At the r²SCAN level, the 96 O atoms in low-density amorphous InGaZnO4 (5.24 g/cm³) (non-defective cell, melt-quench realization 7) (remark: not checked against measurements; a learned potential made the glass) shows a standard deviation over atoms of the initial-state O 1s shift of 0.38 eV, a lowest initial-state O 1s binding-energy shift (relative to their mean) of -1.04 eV and a highest initial-state O 1s binding-energy shift (relative to their mean) of 0.86 eV.
At the r²SCAN level, the 96 O atoms in amorphous In-Ga-Zn oxide (In:Ga:Zn = 4:2:3) (defect-free, quenched sample 2) (remark: not checked against measurements; a learned potential made the glass) shows a standard deviation over atoms of the initial-state O 1s shift of 0.33 eV, a lowest initial-state O 1s binding-energy shift (relative to their mean) of -0.60 eV and a highest initial-state O 1s binding-energy shift (relative to their mean) of 0.83 eV.